DFT results

formula; case; method; remark; ΔE_ads, reactive, from the gas phase (exothermic < 0) [eV]
SiH3(NiPr2)(ads) on bare monoclinic-phase HfO2(001); coverage 0.95 per nm², reacted: split into SiC6H16N (on Hf and O) and H (on Hf), 1 Si-H bond opened; RPBE-D3//r2SCAN+rVV10; "not checked against measurements; the surface is metastable, as it has a lower form; other products may be lower"; -2.02
HBr adsorbed on the clean anatase TiO2(001) surface; coverage 0.78 per nm², reacted: split into Br (on Ti) and H (on O), 1 Br-H bond opened; r2SCAN+rVV10; "not checked against measurements; the real surface's reconstruction is left out; the surface is metastable, as it has a lower form; other products may be lower"; -2.28
CO2 adsorbed on NH2/NH3-terminated GaN(0001), 3 NH2 and 1 NH3 per 4 top Ga atoms; coverage 0.95 per nm², reacted: CH2NO2 (with NH2 from the surface, on Ga); rev-vdW-DF2//r2SCAN+rVV10; "not checked against measurements; the slab has an unscreened polarization field; other products may be lower"; -0.63
ZrCl4 on the clean W-terminated WC(0001) surface; coverage 1.14 per nm², reacted: split into ZrCl2 (on W) and 2 × Cl (on W), 2 Zr-Cl bonds opened; r2SCAN+rVV10; "this method missed its lab check; other products may be lower"; -3.49
Zr(NEtMe)4 adsorbed on Si0.5Ge0.5(100), with OH on each dimer's Si and H on its Ge, on alternate sides of the row; coverage 0.41 per nm², reacted: ZrC12H33N4 (with H from the surface, on O); HSE06-D3//r2SCAN+rVV10; "not checked against measurements; one random arrangement of the alloy; other products may be lower"; -2.43
TMSDMA on bare IrO2(110); coverage 0.83 per nm², reacted: split into SiC4H12N (on Ir and O) and CH3 (on Ir), 1 Si-C bond opened; r2SCAN+rVV10; "this method missed its lab check; the thin slab distorts; other products may be lower"; -5.70
α-cristobalite SiO2(101) with 4.9 Si-H per nm² and adsorbed OH; coverage 0.61 per nm², reacted: its O on 1 Si, H came loose from the slab, and in the surface 1 Si-H bond opened; HSE06-D3//r2SCAN+rVV10; "not checked against measurements; other products may be lower"; -1.73
SiH3(NMe2) adsorbed on zinc-blende ZnS(110), with one H2S for each top Zn, a third of them split into SH and H; coverage 0.82 per nm², reacted: SiC2H10N (with H from the surface, unbound); rev-vdW-DF2//r2SCAN+rVV10; "not checked against measurements; the surface is metastable, as it has a lower form; other products may be lower"; -0.76
SiMe3(NHSiMe3) adsorbed on bare Ti(0001); coverage 0.84 per nm², reacted: split into Si2C6H12N (on Ti) and 7 × H (on Ti), 6 C-H and 1 N-H bonds opened; r2SCAN+rVV10; "this method missed its lab check; the slab's magnetism is unchecked; the slab's magnetism is probably much exaggerated; other products may be lower"; -7.98
CF2 on Ge(111) whose top Ge atoms each carry one H; coverage 0.80 per nm², reacted: CHF2 (with H from the surface, on Ge); HSE06-D3//r2SCAN+rVV10; "not checked against measurements; other products may be lower"; -2.71
WF6 adsorbed on chlorinated α-Al2O3(0001), with 5.1 terminal Cl and 5.1 bridging OH per nm²; coverage 0.73 per nm², reacted: WF6Cl (with Cl from the surface, on Al); rev-vdW-DF2//r2SCAN+rVV10; "not checked against measurements; other products may be lower"; -0.28
CF2(ads) on clean Ni(100); coverage 1.04 per nm², reacted: split into CF (on Ni) and F (on Ni), 1 C-F bond opened; vdW-DF2; "the same calculation in r2SCAN+rVV10 missed its lab check; other products may be lower"; -3.48
Si2Cl6 adsorbed on bare Al(111); coverage 0.91 per nm², reacted: split into Si2Cl5 (on Al) and Cl (on Al), 1 Si-Cl bond opened; r2SCAN+rVV10; "this method missed its lab check; other products may be lower"; -1.20
SiH2Cl2 on the bare (11-20) face of 4H-SiC; coverage 0.93 per nm², reacted: split into SiH2Cl (on C and Si) and Cl (on Si), 1 Si-Cl bond opened; rev-vdW-DF2//r2SCAN+rVV10; "the same calculation in r2SCAN+rVV10 missed its lab check; other products may be lower"; -3.11